At the HSE06 on r2SCAN+rVV10 geometries level, a 6-layer stack of H-MoTe2 in AbA BcB AbA BcB AbA BcB stacking (sites lettered from the bottom, anions in capitals) (remark: not checked against measurements) shows a fraction of the VBM state localized on layer 6 from the bottom of 3 %, a CB edge position (0.60 of the way from the zone centre to K) vs. top vacuum level of -3.839 eV, a CBM weight on layer 1 from the bottom of 6 %, a CBM weight on layer 2 from the bottom of 15 %, a CBM weight on layer 3 from the bottom of 30 % and a CBM weight on layer 4 from the bottom of 24 %.

According to rev-vdW-DF2 with spin-orbit coupling, an 8-layer stack of BN in Ab Bc Ca Ab Bc Ca Ab Bc stacking (sites lettered from the bottom, anions in capitals) (remark: not checked against measurements) has a fraction of the VBM state localized on layer 6 from the bottom of 0.00 %, a fraction of the VBM state localized on layer 7 from the bottom of 0.00 %, a fraction of the VBM state localized on layer 8 from the bottom of 0.00 %, a conduction band edge at M with respect to the vacuum level above the slab of -1.608 eV, a CBM weight on layer 1 from the bottom of 0.00 % and a CBM weight on layer 2 from the bottom of 0.00 %.

According to r2SCAN+rVV10, 6-layer WSe2 with AbA BcB AbA BcB AbA BcB stacking (registry given bottom first, anions in caps) (remark: not checked against measurements) has a fraction of the VBM state localized on layer 6 from the bottom of 3 %, a CB edge position (0.56 of the way from the zone centre to K) vs. top vacuum level of -3.849 eV, a CBM weight on layer 1 from the bottom of 6 %, a CBM weight on layer 2 from the bottom of 15 %, a CBM weight on layer 3 from the bottom of 30 % and a CBM weight on layer 4 from the bottom of 24 %.

At the rev-vdW-DF2 with spin-orbit coupling level, 6L WS2 (AbA/BcB/CaC/AbA/BcB/CaC) (registry given bottom first, anions in caps) (remark: not checked against measurements) shows a fraction of the VBM state localized on layer 6 from the bottom of 16 %, a CB edge position (0.53 of the way from the zone centre to K) vs. top vacuum level of -4.605 eV, a CBM weight on layer 1 from the bottom of 32 %, a CBM weight on layer 2 from the bottom of 39 %, a CBM weight on layer 3 from the bottom of 21 % and a CBM weight on layer 4 from the bottom of 7 %.